r2SCAN+rVV10 run on hydroxylated α-Al₂O₃(0001), with 15.3 bridging OH per nm², reaction O-H* + Si(NMe2)4 → O-Si(NMe2)3* + HNMe2 (first ligand exchange), cell area 1.37 nm² finished: reaction-induced change in the cell's outward surface dipole, with any gaseous byproduct removed, relative to the surface before the step = 0.01 e Å
DD-PBE0 on HSE06 geometries run on monoclinic zirconium dioxide [P2₁/c], Y on the Zr site adjacent to Y on the Zr site, charge -1, spin 1/2, about C1 symmetry, nucleus: Y with 7 O at 2.18 to 2.32 Å, part of the defect, 2.27 Å from the atom with the most spin (remark: this charge is never the stable one; the isotropic part lacks core polarization) finished: ⁸⁹Y isotropic hyperfine coupling constant = 4.60 MHz, Y-89 axial HFCC b (A∥ = a_iso + 2b) = -0.19 MHz
HSE06 run on alpha-quartz GeO2 [P3121], interstitial Br, in the lowest form on its migration path (remark: not checked against measurements) finished: minimum eigenvalue of the elastic dipole tensor P(q = +1), electron chemical potential at the VBM (positive for a defect that expands the host) = 4.0 eV, intermediate principal double-force moment of the defect (elastic dipole, positive = expansive), charge +1, Fermi level at the top of the valence band = 4.8 eV, maximum eigenvalue of the elastic dipole tensor P_ij for q = +1 and E_F = E_VBM (positive = expansive) = 7.8 eV
HSE06 ΔSCF on r2SCAN+rVV10 geometries run on clean (101̄0)-oriented GaN surface, surface N atom (bonded to 3 Ga, and to Si of the adsorbate; level with the adsorbate-free surface's top heavy atom) beside intact adsorbed SiF4, surface coverage 1.01 nm⁻² (remark: its lab check passed, but had no case like this; partly dissociated, with a bond stretched by over 18%) finished: binding energy E_b of the nitrogen 1s level with respect to the vacuum level of the surface without adsorbates (calibrated to one measured line) = 402.48 eV, N 1s core-level shift with respect to the substrate line = 0.69 eV